First-principles data

| compound | symmetry | functional | result |
|---|---|---|---|
| Cs3AuTe | P21/m | r2SCAN+rVV10 | avg. Bader charge (Cs) 0.73 e; avg. Bader charge (Au) -0.75 e; avg. Bader charge (Te) -1.43 e |
| Co4Ge3InY2 | P-4m2, no. 115 | r2SCAN | largest sphere-integrated spin magnetic moment 1.39 μ_B |